First-principles data

With r²SCAN, we obtain for Sr2MnTiO6 in P4/mmm a formation enthalpy of -3.0 eV atom⁻¹.
Calculations on HfPt5In2 in I4/mmm with r²SCAN yield a formation enthalpy of -0.8 eV atom⁻¹.
With r²SCAN, we obtain for BiNbO4 in Pnna a formation enthalpy of -2.3 eV atom⁻¹.
Calculations on P4Ta3 in Imm2 with r²SCAN yield a formation enthalpy of -0.6 eV atom⁻¹.
With r2SCAN+rVV10, we obtain for Ge2K4PbSn in I-4 a formation enthalpy of -0.3 eV atom⁻¹.
With r²SCAN, we obtain for Mg3Ni2 in P21/m a formation enthalpy of 0.0 eV atom⁻¹.
Calculations on CPaSi2V2 in P4/mmm with GGA-PBEsol yield a formation enthalpy of -0.7 eV atom⁻¹.
Calculations on BeLu2O6Si in P21/c with r²SCAN yield a formation enthalpy of -3.3 eV atom⁻¹.
Calculations on Hf4Ta4C7 in R3m (no spin) with r²SCAN yield a formation enthalpy of -0.9 eV atom⁻¹.
With GGA-PBEsol, we obtain for BaBiO3 in P-1 a formation enthalpy of -1.9 eV atom⁻¹.
Calculations on InMg11S4Se8 in P1 (no spin) with HSEsol yield a formation enthalpy of -1.4 eV atom⁻¹.
With r²SCAN, we obtain for Ni7CuSi4 in Pm a formation enthalpy of -0.5 eV atom⁻¹.
Calculations on Hf2GaAl in C2/m with r²SCAN yield a formation enthalpy of -0.5 eV atom⁻¹.
With r2SCAN+U, we obtain for Ca11Co8PdGe12O48 in C2 a formation enthalpy of -2.2 eV atom⁻¹.
Calculations on AuPd5Sn2 in P4/mmm with GGA-PBEsol yield a formation enthalpy of -0.5 eV atom⁻¹.
Calculations on Al3Fe3Nb2 in R-3m with r²SCAN yield a formation enthalpy of -0.3 eV atom⁻¹.